{"formula": "Ba3Fe2O9W", "sg": "P6_3mc", "xc": "r²SCAN+U, with HSE06's ε∞", "max. k_t² [%]": 1.6, "g33,max [mV m/N]": 22.1, "highest thin-film figure of merit for energy harvesting (e31,f²/ε) [GPa]": 1.1, "largest squared coupling factor of the thickness-shear mode [%]": 2.8}